InGaZnO4 quenched into the amorphous state at 270 K ps⁻¹, O atom (bonded to 2 Ga and 1 Zn at 1.83 to 2.00 Å), defect-free, quenched sample 1 by LAK on r²SCAN geometries (remark: such values missed their lab check; a learned potential made the glass; the sign means little, as η is near 1) → ¹⁷O NMR quadrupolar coupling parameter C_Q -5.29 MHz